DFT results

Calculations on CuAu-ordered In₀.₅Ga₀.₅P (P-4m2) with PBEsol+D3 yield a shear modulus (Hill average) of 39.17 GPa, a Young's modulus (Hill average) of 100.9 GPa, an energy of mixing from InP and GaP in the F-43m structure of 17.43 meV/atom, a Poisson's ratio (Hill average) of 0.288, a longitudinal speed of sound in a polycrystal of 5.377 km/s and a transverse speed of sound in a polycrystal of 2.933 km/s.